Computed values

GGA-PBE predicts that goethite (HFeO2) [Pnma] (+0.5% uniaxial strain along [100]) has a magnetic moment of 0.00 Bohr magnetons per atom.
vdW-DF-C09 predicts that monoclinic AsBaClMn [Cm, monoclinic] has a magnetic moment of 0.00 Bohr magnetons per atom.
GGA-PBE predicts that orthorhombic BCoNi [Ima2, orthorhombic] has a magnetic moment of 0.18 Bohr magnetons per atom.
GGA-PBE predicts that rhombohedral Co2Fe2Ni [R3m, rhombohedral] ((0001)-plane biaxial strain: -4.5%, cell clamped out of plane) has a magnetic moment of 1.53 Bohr magnetons per atom.
r²SCAN predicts that rhombohedral lanthanum vanadium trioxide (LaVO3) [R-3c, rhombohedral] (same cell size and shape as LaNiO3) has a magnetic moment of 0.40 Bohr magnetons per atom.
GGA-PBEsol gives cubic CdEuHgPd [F-43m, cubic] a magnetic moment of 1.73 Bohr magnetons per atom.
SCAN gives hexagonal FeMnSb [P-62m, hexagonal] a magnetic moment of 1.77 Bohr magnetons per atom.
GGA-PBEsol predicts that rhombohedral cobalt orthotellurate (Co3TeO6) [R3, rhombohedral] (remark: not the ground state) has a magnetic moment of 0.90 Bohr magnetons per atom.